Calculated properties

MgZn (P63/mmc), +1% biaxial strain in the (0001) plane by PBEsol (remark: doubtful) => energy difference ΔE with respect to the unstrained lattice 1.211 meV/atom